Computed values

## bare Cu(111), reaction RuO4 → RuO3* + O* at a full inhibitor layer of aniline (bound by aniline → C6H6N* + ½ H2; 5.4 per nm²), less one molecule per cell,, 1.48 nm² cell
r2SCAN+rVV10 results
remark: not checked against measurements; from a constrained structure, not a true saddle; the top may be a constrained point on the way into the layer
E_TS relative to the separated reactants: 0.17 eV
inhibitor-induced shift in transition-state energy (inhibited minus uninhibited surface, each at its best site): 2.98 eV